First-principles data

Formula; Space group; Method; Result
LiAgIn₂Te₄; I4̄, tetragonal; r²SCAN; computed band gap 1.26 eV
Dy₃MgBi₄; R3m, rhombohedral; r²SCAN; density of Dy d states at the Fermi level 0.21 per eV per Dy atom
KCo₂Se₂; I4/mmm, tetragonal; r²SCAN; "density 5.02 g/cm³; cohesive energy 3.68 eV/atom; states at Fermi level 0.43 per eV per atom"
Cu2Mn3O8; R3m; r²SCAN+U; formation energy -1.48 eV per atom